We ran G₀W₀@r²SCAN (with r²SCAN's spin-orbit coupling added) on Cd3In2Se6 in R3 and found that its theoretical E$_{g}$^dir (G0W0+SOC) is 1.84 eV and its theoretical energy difference between the lowest direct and fundamental quasiparticle gaps (G₀W₀ including spin–orbit coupling) is 0.00 eV.
We ran G₀W₀@r²SCAN (with r²SCAN's spin-orbit coupling added) on BaB$_{2}$Se$_{6}$ in No. 12 and found that its theoretical E$_{g}$^dir (G0W0+SOC) is 2.47 eV and its theoretical energy difference between the lowest direct and fundamental quasiparticle gaps (G₀W₀ including spin–orbit coupling) is 0.00 eV.
We ran G₀W₀@r²SCAN (with r²SCAN's spin-orbit coupling added) on CsSr2Nb3O10 in P4/mmm and found that its theoretical E$_{g}$^dir (G0W0+SOC) is 3.78 eV and its theoretical energy difference between the lowest direct and fundamental quasiparticle gaps (G₀W₀ including spin–orbit coupling) is 0.50 eV.
When matlockite-type barium chlorofluoride is calculated with G₀W₀@r²SCAN (with r²SCAN's spin-orbit coupling added), the theoretical E$_{g}$^dir (G0W0+SOC) is 8.54 eV and the theoretical energy difference between the lowest direct and fundamental quasiparticle gaps (G₀W₀ including spin–orbit coupling) is 0.00 eV.
We ran G₀W₀@r²SCAN on zinc-blende AlP in F-43m and found that its theoretical E$_{g}$^dir (G0W0+SOC) is 4.48 eV and its theoretical energy difference between the lowest direct and fundamental quasiparticle gaps (G₀W₀ including spin–orbit coupling) is 1.84 eV.
We ran G₀W₀@r²SCAN on Si(CN2)2 in Pn-3m and found that its theoretical E$_{g}$^dir (G0W0+SOC) is 6.99 eV and its theoretical energy difference between the lowest direct and fundamental quasiparticle gaps (G₀W₀ including spin–orbit coupling) is 0.00 eV.
When KAg$_{2}$NbSe$_{4}$ in No. 40 is calculated with G₀W₀@r²SCAN (with r²SCAN's spin-orbit coupling added), the theoretical E$_{g}$^dir (G0W0+SOC) is 2.47 eV and the theoretical energy difference between the lowest direct and fundamental quasiparticle gaps (G₀W₀ including spin–orbit coupling) is 0.00 eV.
When Sn2NbAsP6O24 in R3 is calculated with G₀W₀@r²SCAN (with r²SCAN's spin-orbit coupling added), the theoretical E$_{g}$^dir (G0W0+SOC) is 6.18 eV and the theoretical energy difference between the lowest direct and fundamental quasiparticle gaps (G₀W₀ including spin–orbit coupling) is 0.06 eV.
When pyrochlore bismuth platinate is calculated with G₀W₀@r²SCAN (with r²SCAN's spin-orbit coupling added), the theoretical E$_{g}$^dir (G0W0+SOC) is 1.81 eV and the theoretical energy difference between the lowest direct and fundamental quasiparticle gaps (G₀W₀ including spin–orbit coupling) is 0.13 eV.
When Ag$_{2}$HgSiTeS$_{3}$ in No. 8 is calculated with G₀W₀@r²SCAN (with r²SCAN's spin-orbit coupling added), the theoretical E$_{g}$^dir (G0W0+SOC) is 1.40 eV and the theoretical energy difference between the lowest direct and fundamental quasiparticle gaps (G₀W₀ including spin–orbit coupling) is 0.20 eV.
When cubic zirconium pyrovanadate in No. 205 is calculated with G₀W₀@r²SCAN (with r²SCAN's spin-orbit coupling added), the theoretical E$_{g}$^dir (G0W0+SOC) is 4.68 eV and the theoretical energy difference between the lowest direct and fundamental quasiparticle gaps (G₀W₀ including spin–orbit coupling) is 0.03 eV.
When RbNbSBr$_{4}$ in No. 5 is calculated with G₀W₀@r²SCAN (with r²SCAN's spin-orbit coupling added), the theoretical E$_{g}$^dir (G0W0+SOC) is 3.38 eV and the theoretical energy difference between the lowest direct and fundamental quasiparticle gaps (G₀W₀ including spin–orbit coupling) is 0.17 eV.
When Ag$_{2}$MgSiS$_{4}$ in No. 7 is calculated with G₀W₀@r²SCAN (with r²SCAN's spin-orbit coupling added), the theoretical E$_{g}$^dir (G0W0+SOC) is 3.54 eV and the theoretical energy difference between the lowest direct and fundamental quasiparticle gaps (G₀W₀ including spin–orbit coupling) is 0.12 eV.
When Ga4Al2O9 in P-3c1 is calculated with G₀W₀@r²SCAN (with r²SCAN's spin-orbit coupling added), the theoretical E$_{g}$^dir (G0W0+SOC) is 6.59 eV and the theoretical energy difference between the lowest direct and fundamental quasiparticle gaps (G₀W₀ including spin–orbit coupling) is 0.16 eV.
We ran G₀W₀@r²SCAN (with r²SCAN's spin-orbit coupling added) on SbAsSe$_{3}$ in No. 62 and found that its theoretical E$_{g}$^dir (G0W0+SOC) is 0.98 eV and its theoretical energy difference between the lowest direct and fundamental quasiparticle gaps (G₀W₀ including spin–orbit coupling) is 0.05 eV.
When indium orthovanadate-III is calculated with G₀W₀@r²SCAN (with r²SCAN's spin-orbit coupling added), the theoretical E$_{g}$^dir (G0W0+SOC) is 5.36 eV and the theoretical energy difference between the lowest direct and fundamental quasiparticle gaps (G₀W₀ including spin–orbit coupling) is 0.00 eV.